First-principles data

[r²SCAN] triclinic As1 Cu3 O6 (space group P-1, No. 2): mean Cu Bader volume = 9.2 Å^3, mean As Bader volume = 5.9 Å^3, mean O Bader volume = 11.3 Å^3